We ran r²SCAN+D3(BJ) on Sr₃SSe₂ in P3̄m1 (P = 2 GPa) (remark: without LO-TO splitting) and found that its highest phonon wavenumber at q = 0 (without LO–TO splitting) is 250 1/cm.